We ran r²SCAN+rVV10 on BaSe5Si2 (Fd-3m) and found that its density is 4.26 g/cc, its ΔE vs. competing phases is 2 meV/atom and its cohesive energy per atom is 4.20 eV atom⁻¹.
When ClNbO4 (C2) is calculated with r²SCAN+rVV10, the volume is 14.8 Å³/atom.